When NaCl-type magnesium telluride (under 2 GPa) is calculated with GW (G₀W₀@r2SCAN), the calculated minimum direct energy gap is 3.576 eV. In experiments on MgTe (zincblende, F-43m) at ambient pressure, the band gap is 3.4 eV (direct, low temperature). We ran DFT-r2SCAN on Ir3Mo4Pt (Cmm2, #35) and found that its resistivity ρ at 300 K is 12 uOhm cm.